r²SCAN+rVV10 gives one Zr atom on a free-standing graphene monolayer with a divacancy and 4 substitutional N at its rim (at the top of the penetration barrier) (remark: the spin state depends on the k-mesh) a Hirshfeld magnetic moment of Zr of 0.80 Bohr magnetons and a net magnetic moment (spin) of 0.99 Bohr magnetons.